Calculated properties

Neutral Pt on the Ga site in GaPtV (Cmcm, no. 63) (24-atom supercell, elemental reference states) was studied in HSE06 (remark: doubtful: it includes the strain energy of another functional's geometry), where its ΔE_f equals 0.26 eV. Within HSE06, a neutral P vacancy (site 4 of 5) in Ga5Al2P5As2 (Cm) (28-atom cell, from the pure elements) (remark: doubtful: it includes the strain energy of another functional's geometry) is found to have a ΔE_f of 4.17 eV. Within HSE06, a neutral Pd-on-Ni antisite (site 3 of 3) in PdNi3Se6 (R3) (30-atom cell, from the pure elements) (remark: doubtful: it includes the strain energy of another functional's geometry) is found to have a ΔE_f of -0.08 eV. Within SG4, a neutral Al monovacancy in Al₂CV₆ (Immm, no. 71) (36-atom supercell, elemental reference states) (remark: doubtful: it includes the strain energy of another functional's geometry) is found to have a ΔE_f of 3.96 eV. Within HSE06, a neutral Ga monovacancy in AlGa₂Sb₃ (Cm, no. 8) (36-atom supercell, elemental reference states) (remark: doubtful: it includes the strain energy of another functional's geometry) is found to have a ΔE_f of 3.05 eV. A neutral Au-on-Ni antisite (5-fold site) in Ca2AuNi3Ge4 (P-4m2) (30-atom cell, from the pure elements) was studied in r2SCAN, where its ΔE_f equals 0.41 eV. Within r2SCAN, a neutral Ga vacancy in Hf2GaN (R3m) (28-atom cell, from the pure elements) is found to have a ΔE_f of 3.11 eV. A neutral Sb-on-As antisite (site 1 of 2) in Ga7PAs2Sb4 (Imm2) (28-atom cell, from the pure elements) was studied in MS-B86bl (remark: doubtful: it includes the strain energy of another functional's geometry), where its ΔE_f equals 0.52 eV. A neutral Ni monovacancy (next to 8 Ni and 2 P) in HfNi₁₁P (C2/m, no. 12) (26-atom supercell, elemental reference states) was studied in r2SCAN, where its ΔE_f equals 0.68 eV. A neutral In monovacancy in CoInNiSb (Pmma, no. 51) (32-atom supercell, elemental reference states) was studied in r2SCAN, where its ΔE_f equals 2.26 eV. Within r2SCAN, a neutral As monovacancy (site 2 of 3) in AlAs₃Ga₃N (Pmm2, no. 25) (32-atom supercell, elemental reference states) is found to have a ΔE_f of 2.68 eV. Neutral Sb on the Te site (site 1 of 3) in Sb₂SeTe₂ (P1̄, no. 2) (30-atom supercell, elemental reference states) was studied in r2SCAN+D4+SOC (remark: doubtful: it includes the strain energy of another functional's geometry), where its ΔE_f equals 0.76 eV.